Compound, Case, Method, Remark, Quadrupole coupling C_Q of ¹⁷O [MHz]
amorphous InGaZnO4 (cooled at 3 K/ps), "O atom (bonded to 2 In, 1 Ga and 1 Zn; 2.43 Å from the defect) at interstitial H (charge +1; as a hydroxyl; nearest metals Zn at 2.4 Å, Zn at 2.4 Å, In at 2.5 Å, Ga at 2.6 Å and Ga at 2.9 Å)", LAK on r²SCAN geometries, such values missed their lab check; a learned potential made the glass; includes a lasting rearrangement of the glass, -1.81